Simulation summary

DFT (PBEsol) run on In₂LiPS₂ (I4̄m2, #119) finished: formation enthalpy = -0.69 eV per atom
r2SCAN meta-GGA run on Al₄SbN₃ (P2₁, #4) finished: formation enthalpy = -0.90 eV per atom
SevenNet-l3i5 (machine-learned potential) run on Zn₃CdS₃Se (R3m, #160) finished: formation enthalpy = -0.73 eV per atom
rev-vdW-DF2 run on GaAu₂Zr (Fm3̄m, #225) finished: formation enthalpy = -0.47 eV per atom